{"compound": "Ru(0001), with a quarter layer of O in hcp hollows (2×2)", "system": "band of the rock of CH3 bonded to Si (mixed with the antisymmetric Si-C stretch of CH3 bonded to Si; the 3rd highest in wavenumber of 3 such; 3 modes per cell) at the reacting site after the step SiMe3(NMe2) → SiMe3* + NMe2*, 1.0 nm² cell", "method": "r2SCAN+rVV10", "remark": "such values missed their lab check in r2SCAN+rVV10; the product may have lower forms", "harmonic vibrational frequency (intensity-weighted average) [cm⁻¹]": 680, "harmonic frequency ω of the deuterated analog (D for H) [cm⁻¹]": 532}
{"compound": "Mo(110) with 0.5 ML O in threefold hollows, (2×1)", "system": "band of the up-and-down vibration of H bonded to three Mo (mixed with the in-plane vibration of H bonded to three Mo; one mode per cell) at the reacting site after the step NH3 → NH2* + H* (NH3 dissociates at a bond to H), 1.1 nm² cell", "method": "rev-vdW-DF2", "remark": "such values missed their lab check in r2SCAN+rVV10; the product may have lower forms", "harmonic vibrational frequency [cm⁻¹]": 1308}
{"compound": "Ge(100)-(2×1), with one H on each dimer atom", "system": "gain peak (mostly the umbrella of CH3 bonded to N) in the infrared difference spectrum (after less before, reacting groups only, field normal to the surface, 20 cm-1 line width) of the step Ge-H* + Hf(NEtMe)4 → Ge-NEtMe* + HfH(NEtMe)3, 1.3 nm² cell", "method": "r2SCAN+rVV10", "remark": "the product may have lower forms", "harmonic vibrational frequency [cm⁻¹]": 1432}
{"compound": "clean (110) surface of tungsten", "system": "band of the symmetric Ru-C stretch of CH bonded to two C and Ru (mixed with the symmetric W-Ru stretch of Ru bonded to five C and four W; one mode per cell) at the reacting site after the step RuCp2 → Ru(C5H5)* + C5H5*, 1.1 nm² cell", "method": "r2SCAN+rVV10", "remark": "such values missed their lab check in r2SCAN+rVV10; the product may have lower forms", "harmonic vibrational frequency [cm⁻¹]": 314, "harmonic frequency ω of the deuterated analog (D for H) [cm⁻¹]": 308}